First-principles data

* P3S2SeY6 [C2/m]: r²SCAN second-order elastic constant C44 90.4 GPa, second-order elastic constant C55 51.4 GPa, second-order elastic constant C66 47.9 GPa, second-order elastic constant C15 21.3 GPa, second-order elastic constant C25 -10.0 GPa, second-order elastic constant C35 -6.4 GPa
* Ti2FeNiPt2Al2 [P-4m2]: r²SCAN second-order elastic constant C11 296 GPa, second-order elastic constant C12 99.6 GPa, second-order elastic constant C13 165 GPa, second-order elastic constant C33 231 GPa, second-order elastic constant C44 95.8 GPa, second-order elastic constant C66 33.2 GPa
* NiTiO3 [P1]: r2SCAN+U second-order elastic constant C24 0.2 GPa, second-order elastic constant C25 -1.6 GPa, second-order elastic constant C26 -2.6 GPa, second-order elastic constant C34 0.7 GPa, second-order elastic constant C35 4.0 GPa, second-order elastic constant C36 -4.6 GPa
* Ba2TeO5 [C2/c]: r²SCAN (remark: elastically unstable) second-order elastic constant C46 15.0 GPa
* Ba6PdAu [R-3]: r²SCAN second-order elastic constant C11 22.6 GPa, second-order elastic constant C12 7.3 GPa, second-order elastic constant C13 7.6 GPa, second-order elastic constant C33 27.9 GPa, second-order elastic constant C44 6.4 GPa, second-order elastic constant C14 -1.5 GPa
* CuNi4Rh4 [I4/mmm]: r²SCAN second-order elastic constant C11 367 GPa, second-order elastic constant C12 118 GPa, second-order elastic constant C13 177 GPa, second-order elastic constant C33 277 GPa, second-order elastic constant C44 141 GPa, second-order elastic constant C66 63.8 GPa
* CeKS4Si [P2_1]: r2SCAN+rVV10 second-order elastic constant C11 64.1 GPa, second-order elastic constant C12 12.6 GPa, second-order elastic constant C13 15.6 GPa, second-order elastic constant C22 54.1 GPa, second-order elastic constant C23 10.3 GPa, second-order elastic constant C33 41.9 GPa
* LaO4Pd2 [I4_1/a]: r²SCAN second-order elastic constant C11 173 GPa, second-order elastic constant C12 133 GPa, second-order elastic constant C13 123 GPa, second-order elastic constant C33 323 GPa, second-order elastic constant C44 53.7 GPa, second-order elastic constant C66 51.2 GPa
* Nb3Rh2Ta3 [Pmm2]: r²SCAN second-order elastic constant C44 78.2 GPa, second-order elastic constant C55 80.8 GPa, second-order elastic constant C66 79.9 GPa
* AuCoS2 [P2/c]: r²SCAN second-order elastic constant C46 0.3 GPa
* Y8SiTe4S3 [R-3m]: r2SCAN+rVV10 second-order elastic constant C11 138 GPa, second-order elastic constant C12 37.0 GPa, second-order elastic constant C13 54.0 GPa, second-order elastic constant C33 129 GPa, second-order elastic constant C44 62.8 GPa, second-order elastic constant C14 -23.7 GPa
* F10SbTa [P-1]: r2SCAN+rVV10 second-order elastic constant C24 0.2 GPa, second-order elastic constant C25 -1.4 GPa, second-order elastic constant C26 -0.9 GPa, second-order elastic constant C34 1.8 GPa, second-order elastic constant C35 -0.3 GPa, second-order elastic constant C36 0.4 GPa
* RuV3 [Fm-3m]: r²SCAN second-order elastic constant C11 431 GPa, second-order elastic constant C12 146 GPa, second-order elastic constant C44 68.0 GPa
* Ga2S3SeZn [P1]: r²SCAN second-order elastic constant C45 -0.6 GPa, second-order elastic constant C46 0.0 GPa, second-order elastic constant C56 0.7 GPa
* F6Rb3V [C2/m]: r2SCAN+U second-order elastic constant C44 0.4 GPa, second-order elastic constant C55 18.2 GPa, second-order elastic constant C66 2.2 GPa, second-order elastic constant C15 5.7 GPa, second-order elastic constant C25 -6.4 GPa, second-order elastic constant C35 -7.7 GPa
* ZrSi2-type Ge2Lu: r²SCAN second-order elastic constant C44 62.1 GPa, second-order elastic constant C55 81.0 GPa, second-order elastic constant C66 58.9 GPa